Computed values

Y3Sc2InN6 [Cmmm]
functional: PBEsol
remark: without LO-TO splitting
top zone-centre optical mode: 544 1/cm

AgBaI₃ [C2/m, monoclinic]
functional: MACE-MPA-0 (machine-learned potential)
remark: without LO-TO splitting
top zone-centre optical mode: 122 1/cm

ZrS₂IBr [P-1, triclinic]
functional: PET-OMAD-S+D3(BJ) (machine-learned potential)
remark: without LO-TO splitting
top zone-centre optical mode: 534 1/cm

Hf4RhCu [P4/mmm]
functional: PET-OMAD-S (machine-learned potential)
remark: without LO-TO splitting
top zone-centre optical mode: 165 1/cm